tetragonal ordered V6Zn1.5Hg0.5N (I4mm) by r2SCAN meta-GGA => volume 13 Å³/atom
tetragonal Ni3Pt (I4/mmm) by SevenNet-l3i5 (machine-learned potential) => volume 12 Å³/atom
Mg2Rh3In (P4/mmm) by PET-OMat-S (machine-learned potential) => volume 16 Å³/atom
tetragonal AlZn2CaSi (I-4m2) by PET-OMAD-S (machine-learned potential) => volume 18 Å³/atom